## FeTi (space group R-3m)
LDA results
density of states within about 0.4 eV of the Fermi energy: 0.468 states/eV per atom